First-principles data

Ga3Al2P2As3 [Cm], Zn substituting for Al (site 2 of 2), 1 in 6 by DFT (PBEsol) -> substitutional energy 1.1 eV
Pd$_{4}$ScSn$_{2}$Y [R$\bar{3}$m], (11$\bar{2}$0) surface, film 4.6 angstroms in thickness by r2SCAN meta-GGA (remark: doubtful) -> N(E) within ~0.2 eV of E$_{F}$ 0.441 states/eV per atom
IrPdSi$_{2}$ [Pmc2$_{1}$] by OFR2 -> N(E) within ~0.2 eV of E$_{F}$ 0.209 states/eV per atom
IrPd$_{8}$ [I4/mmm] by DFT (PBEsol) (remark: without LO-TO splitting) -> top zone-centre optical mode 208 1/cm